Task: estimate the BLYP result for a neutral Cu interstitial in KB2SbO6 (space group R-3) (40-atom cell) (remark: doubtful).
Answer: total magnetic moment per cell 0.000 μ_B and highest spin magnetic moment among all atomic sites 0.000 μ_B

Task: estimate the M06-SX result for a neutral Hg-on-Se antisite defect (site 2 of 2) in Hg3SeTe2 (space group #156) (supercell size: 36 atoms) (remark: doubtful).
Answer: total magnetic moment per cell 0.000 μ_B